Computed values

compound	space group	functional	ΔH_f [eV atom⁻¹]
Sr3As4	Fdd2, #43	r2SCAN+rVV10	-1.2
ScHf3N4	Pm-3m, #221	DFT (r2SCAN)	-2.0
SrAu2Sn2	P4/nmm	DFT (r2SCAN)	-0.6
Ti5ZnB8	P-6m2, #187	DFT (r2SCAN)	-1.0